DFT results

ordered PtSe1.5Te0.5 (P3m1); rVV10; lowest q = 0 optical phonon frequency ν_opt (minus sign if imaginary) 33.49 cm-1
Ta3Mo2 (R-3m); PBEsol; lowest q = 0 optical phonon frequency ν_opt (minus sign if imaginary) 140.5 cm-1; ab-plane electron-phonon resistivity at 300 K 8.918 μΩ cm; phonon-limited resistivity along the c axis at 300 K 10.55 μΩ cm; λ 0.320; electron mean free path at 300 K 10.81 nm